SnZnGe2O6 (R3) / HISS / DOS within ~0.4 eV of EF 0.013 states/eV per atom